DFT results

Crystal	Space group	Functional	Mixing enthalpy with respect to P4̄3m Mg₄Hf₄Cu₃AgIn₄ and P4̄3m Mg₄Zr₄Cu₃AgIn₄ [meV per atom]
Mg₄Hf₂Zr₂Cu₃AgIn₄	#35	r2SCAN	-2.061